B20 CoSi (P213) (-2.4% uniaxial strain along [110]) was studied in DFT (r2SCAN), where its ρ equals 6.939 g/cm^3, its average distance from each atom to its closest neighbor equals 2.279 Å, its minimum first-shell distance around Si equals 2.268 Å, its maximum first-shell Si–neighbour separation r$_{max}$ equals 2.728 Å and its average transverse strain equals 0.677 %. In experiments on unstrained CoSi (cubic, P213), the density is 6.6 g/cm³.
tetragonal ordered Mg$_{0.5}$Hg$_{0.5}$GeAs$_2$ (No. 82) (uniaxial [001] strain of +1.2%) was studied in DFT (r2SCAN), where its volume equals 25.1 Å3/atom.